DFT results

- moncheite (PtTe₂): DFT (LDA) (remark: doubtful) avg. Fermi velocity vF 5.391 10⁵ m/s
- RhCo (space group P6̄m2): DFT-PBEsol avg. Fermi velocity vF 3.296 10⁵ m/s, polycrystalline shear modulus in the Voigt-Reuss-Hill approximation 126.6 GPa, VRH Young's modulus 323.8 GPa, elastic stiffness c11 441.6 GPa, elastic stiffness c12 168.0 GPa, elastic stiffness c13 133.5 GPa
- HfCd (space group P4/nmm): WC (remark: doubtful) avg. Fermi velocity vF 4.519 10⁵ m/s
- MoAg (space group P2₁/m): r²SCAN+SOC (remark: doubtful) avg. Fermi velocity vF 5.033 10⁵ m/s
- Cu3Au-type PtCu₃: DFT-PBEsol (remark: doubtful) avg. Fermi velocity vF 5.194 10⁵ m/s
- L12 Ni3Fe (space group Pm-3m): vdW-DF-cx (remark: doubtful) avg. Fermi velocity vF 3.245 10⁵ m/s
- Ru₂FePb (space group Fm3̄m): LDA (VWN) avg. Fermi velocity vF 3.155 10⁵ m/s, max. atomic spin moment ms 3.055 μB
- InAlNSb (space group P3m1): r²SCAN+D3(BJ) (remark: doubtful) avg. Fermi velocity vF 4.363 10⁵ m/s
- InBi (space group P4/nmm): WC avg. Fermi velocity vF 6.423 10⁵ m/s
- FeCoNi (space group Imm2): DFT (LDA) avg. Fermi velocity vF 2.424 10⁵ m/s, max. atomic spin moment ms 2.350 μB
- D03 Mn₃Ga: DFT-r2SCAN (remark: not the ground state) avg. Fermi velocity vF 2.428 10⁵ m/s, spin polarisation near the Fermi level 64.58 %, max. atomic spin moment ms 2.891 μB; vs experiment: Mn3Ga (D0_22, I4/mmm): ordered moment 3.29 μB (for Mn, 2b site, total magnitude, tilted 21 deg from c-axis, neutron diffraction)
- AuAlSn₂ (space group P3̄m1): DFT-PBEsol (remark: doubtful) avg. Fermi velocity vF 7.341 10⁵ m/s